Computed values

## AlCuS2 in R-3m
mBEEF results
remark: doubtful: it includes the strain energy of another functional's geometry
formation energy per atom: -0.82 eV atom⁻¹